Calculated properties

Q: What does MACE-MPA-0 (machine-learned potential) give for YAl3N4 (Cmmm)?
A: The minimum optical phonon frequency ω_min at the Γ point (imaginary modes negative) is 120.3 cm-1.

Q: What does PET-OMat-S (machine-learned potential) give for SnSi9 (I-4)?
A: The minimum optical phonon frequency ω_min at the Γ point (imaginary modes negative) is 123.9 cm-1.

Task: estimate the MACE-MPA-0 (machine-learned potential) result for In4PAs3 (I-42m).
Answer: minimum optical phonon frequency ω_min at the Γ point (imaginary modes negative) 60.07 cm-1

Q: What does GFN1-xTB (tight binding) give for HfTi4N5 (I4/m)?
A: The minimum optical phonon frequency ω_min at the Γ point (imaginary modes negative) is 151.5 cm-1.

In experiments on CdCl2 (R-3m), the refractive index is 1.714 (at 589 nm, least principal value).
Task: estimate the PBE+D3(BJ) result for cadmium chloride (R-3m).
Answer: minimum optical phonon frequency ω_min at the Γ point (imaginary modes negative) 126.8 cm-1, mean clamped-ion dielectric constant 3.470, n∞ (orientational average) 1.863 and birefringence (ne − no) -0.164

Task: estimate the WC result for orthorhombic dicalcium silicide (Pnma).
Answer: minimum optical phonon frequency ω_min at the Γ point (imaginary modes negative) 95.15 cm-1

Task: estimate the DFT-PBE result for silica (P6_222) (+1% uniaxial strain along [0001]) (remark: doubtful).
Answer: minimum optical phonon frequency ω_min at the Γ point (imaginary modes negative) -52.79 cm-1

Q: What does Tersoff (force field) give for wurtzite ZnO (P63mc) (+1.6% uniaxial strain along [1-100], other dimensions held)?
A: The minimum optical phonon frequency ω_min at the Γ point (imaginary modes negative) is 132.6 cm-1.

Q: What does SevenNet-0 (machine-learned potential) give for zinc-blende InP (F-43m) (-1.5% biaxial strain in the (001) plane)?
A: The minimum optical phonon frequency ω_min at the Γ point (imaginary modes negative) is 274.8 cm-1.

Q: What does DFT-PBEsol give for hafnia (P4_2/mnm) (on the lattice of TiO2)?
A: The minimum optical phonon frequency ω_min at the Γ point (imaginary modes negative) is -220.7 cm-1.

Task: estimate the PET-OMat-S (machine-learned potential) result for CuAu-type copper indium diselenide (+1% uniaxial strain along [001]).
Answer: minimum optical phonon frequency ω_min at the Γ point (imaginary modes negative) 50.49 cm-1

Task: estimate the DFT-PBEsol result for Ga5BP6 (Cm).
Answer: minimum optical phonon frequency ω_min at the Γ point (imaginary modes negative) 86.61 cm-1, mean clamped-ion dielectric constant 10.93 and n∞ (orientational average) 3.306